1. amorphous InGaZnO4 of low density (5.53 g/cm³), O atom (bonded to 2 In, 1 Ga and 1 Zn; 2.43 Å from the defect) at interstitial H (charge -1; as H on metal; nearest metals Zn at 1.8 Å, In at 1.9 Å, Zn at 2.5 Å, Ga at 2.8 Å and In at 3.1 Å): r²SCAN (remark: not checked against measurements; a learned potential made the glass; usually not the lowest form at this charge; without the cell's charged background, about 0.2 eV higher per unit of positive charge; with the core hole its sign may differ) initial-state contribution to the O 1s binding energy shift from the average over O atoms in the defect-free film 0.01 eV, initial-state O 1s core-level binding energy shift relative to the same atom in the defect-free structure -0.49 eV